| crystal | space group | case | method | remark | emission peak energy for radiative electron capture in charge state 0 [eV] |
|---|---|---|---|---|---|
| indium aluminum phosphide InAl3P4 | P-43m, cubic | nickel replacing aluminum (NiAl), alloy with an ordered atomic arrangement | r2SCAN with HSE06 band edges | such peaks were too low in GaN; this method missed its lab check on levels | 1.19 |
| sphalerite (ZnS) | - | gold replacing zinc (AuZn) | r2SCAN with HSE06 band edges + a polaron self-interaction correction | such peaks were too low in GaN; this method missed its lab check on levels | 1.80 |